Calculated properties

Compound & Space group & Method & Shear modulus [GPa] & Elastic modulus [GPa] \\
\hline
monoclinic Zr$_5$Co$_4$Ni & C2/m & r2SCAN & 38 & 103 \\